Computed values

With PET-OMat-S (machine-learned potential), we obtain for Cl1 I5 K2 Mn1 [I4mm] a volume per atom of 38.8 Å3/atom.
Calculations on Ba2 O7 Ta2 [C2/m] with DFT (PBEsol) yield a volume per atom of 20.1 Å3/atom.
With DFT (PBEsol), we obtain for Co1 Pt3 Sn2 U4 [Amm2] a volume per atom of 20.2 Å3/atom.
With DFT (PBEsol), we obtain for CoPt3Cu5 [Fmm2] a volume per atom of 12.7 Å3/atom.
With vdW-DF2, we obtain for Fe2P-type Pt2Ge a volume per atom of 18.0 Å3/atom.
Calculations on Cs2PdSe2 [Immm] with r2SCAN+SOC yield a volume per atom of 32.7 Å3/atom.
With PET-MAD-S 1.6+D3(BJ) (machine-learned potential), we obtain for Mo3 S3 Se1 Te2 [Cm] a volume per atom of 20.8 Å3/atom.
With MACE-MPA-0 (machine-learned potential), we obtain for Na3TeH [Pm-3m] a volume per atom of 21.2 Å3/atom.
Calculations on ordered K0.5Na1.5O [Imma] with DFT (PBEsol) yield a volume per atom of 18.5 Å3/atom.
Calculations on Ag1 In1 O8 Se2 [C2/m] with DFT (PBEsol) yield a volume per atom of 14.7 Å3/atom.
With PET-OMat-S (machine-learned potential), we obtain for Bi1 Ir1 Sb1 [P2_1/c] a volume per atom of 24.2 Å3/atom.
With r2SCAN+D3(BJ)-ATM+SOC, we obtain for Ag2RhCl6 [R-3] a volume per atom of 22.6 Å3/atom.